Computed values

## ordered Hf0.25Zr0.75N [P-3m1]
PBE results
remark: doubtful: it includes the strain energy of another functional's geometry
formation energy: -1.74 eV per atom

## Li2TiO3 (lithium titanium oxide) [C2/c]
LDA results
remark: doubtful: it includes the strain energy of another functional's geometry
formation energy: -2.93 eV per atom
experiment: Li2TiO3 (A): formation enthalpy = -1670.7 kJ/mol (298 K)

## intermetallic Ni2AuAg [C2/m]
PBE results
formation energy: 0.21 eV per atom

## ScNi6C2S2 [Pm]
PBEsol results
formation energy: -0.25 eV per atom

## InAl2N3 [P3m1]
BLYP results
remark: doubtful: it includes the strain energy of another functional's geometry
formation energy: -0.86 eV per atom

## BaSnF4 (barium tin fluoride) [P4/nmm]
r²SCAN+D3(BJ) results
remark: doubtful: it includes the strain energy of another functional's geometry
formation energy: -3.40 eV per atom

## FeTaSe4 [Cm]
PBE+D3(BJ) results
formation energy: -0.56 eV per atom

## KO [P-62m]
PBE+D2 results
remark: doubtful: it includes the strain energy of another functional's geometry
formation energy: -1.16 eV per atom
experiment: K2O2 (Cmce): formation enthalpy = -495.8 kJ/mol (298 K)

## MoSTe [P63mc]
PBE+D3(BJ) results
formation energy: -0.60 eV per atom

## Sc2InAl3Mg3O12 [Cm]
LDA results
remark: doubtful: it includes the strain energy of another functional's geometry
formation energy: -3.19 eV per atom

## TiPtSe2Te2 [P3m1]
PBE+D3(BJ) results
formation energy: -0.60 eV per atom

## W4SSe7 [Cm]
SevenNet-l3i5+D3(BJ) (machine-learned potential) results
formation energy: -0.63 eV per atom